DFT results

Task: estimate the HSE06 result for the (100) surface of SrCrNiP2 (I-4m2) (3.8 Å film).
Answer: calculated E_gap 0.00 eV

Task: estimate the HSEsol result for a (001) film of BaMg2Au (about 13 Å thick (on the ordered crystal's own axes), with Li for the outermost Mg).
Answer: calculated E_gap 0.00 eV